Computed values

Formula, Space group, Method, Drude plasma frequency [eV], Square root of the mean-square Fermi velocity [×10⁵ m/s], ρλ [×10⁻¹⁶ Ω m²], Lowest Drude plasma frequency [eV], Highest plasma frequency ω_p in any direction [eV], Resistivity scaling figure of merit ρλ for the best axis [×10⁻¹⁶ Ω m²]
intermetallic MgTi2V, No. 123, r2SCAN, 2.64, 2.81, 21.0, 2.04, 2.90, 17.5
intermetallic MgAg4Au, No. 12, r2SCAN, 7.92, 12.4, 10.1, 7.34, 8.33, 9.21